{"compound": "Ag substituting for Ni at the Σ3 (111)[1-10] symmetric tilt grain boundary in CsCl-type NiAl", "system": "1.76 solute atoms per nm²", "method": "DFT-PBEsol", "remark": "not checked against measurements", "most-stable-site segregation energy, bulk NiAl same-site reference, negative when bound [eV]": -0.28}